| compound | symmetry | functional | result |
|---|---|---|---|
| Pb2BiSbO8 | Cmmm | DFT (r2SCAN) | VB1–VB2 splitting 1.64 eV |
| ScAlV2O6 | P1 | r2SCAN+U | stiffness coefficient c44 83.1 GPa; stiffness coefficient c55 96.4 GPa; stiffness coefficient c66 107 GPa; stiffness coefficient c14 2.1 GPa; stiffness coefficient c15 4.3 GPa; stiffness coefficient c16 -2.0 GPa |
| Nb-V-Mo compound Nb2VMo2 | R-3m | DFT (r2SCAN) | average interband ε₂ between 800 and 2500 nm 60 |
| Li3BaFeN3 | R-3 | r2SCAN shifted to the HSE06 gap | ordinary index no at 589 nm (E ⊥ c) 2.77; n (E ∥ c, λ = 589 nm) 2.36 |
| Gd-Au-Sn compound GdAuSn | P63mc | DFT (r2SCAN) | number of electrons in occupied 5s states per Sn atom 1.4; mean energy of the filled tin 5s states measured from the Fermi level -8.09 eV; number of electrons in occupied 5p states per Sn atom 3.1; mean energy of the filled tin 5p states measured from the Fermi level -3.01 eV |
| La2IrZn3Ge4 (lanthanum iridium zinc germanide) | P-4m2 | DFT (r2SCAN) | Fermi-level DOS including spin-orbit effects 0.46 per eV per atom |
| Ba4Ag | Pm-3m | DFT (r2SCAN) | L* (CIELAB colour) 80; a* 9; color parameter b* -5; chroma C* 11 |
| lanthanum sulfochloride | P4/nmm | r2SCAN+rVV10 | calculated direct band gap 3.25 eV |
| RaMn(SO4)2 | C2/m | hybrid DFT (HSE06) | calculated Eg 5.69 eV |
| V5Ga4 | I4/mmm | DFT (r2SCAN) | E_form -0.22 eV per atom |
| HfPt5Ge (hafnium platinum germanide) | P4/mmm | DFT (r2SCAN) | Ge NQCC (absolute value) 11.6 MHz; highest Ge NQR frequency 1.93 MHz |
| CdRu2O6 | P-31m | DFT (r2SCAN) | electron DOS mass mde 2.1 m0; effective density of states for electrons at room temperature 7.8e+19 cm^-3; splitting between the lowest CB and the next like-spin CB 0.16 eV; mh* 2.3 m0; DOS effective mass m*_DOS (holes) 6.8 m0; effective density of states in the valence band at room temperature 4.4e+20 cm^-3 |